First-principles data

icosahedral boron arsenide (B₆As)
functional: r²SCAN+rVV10
density: 3.61 g/cm³
decomposition energy (negative if stable): -177 meV/atom
cohesive energy per atom: 6.02 eV per atom
expt.: density 3.59 g/cm³ (boron carbide type, rhombohedral, 300 K, pycnometric)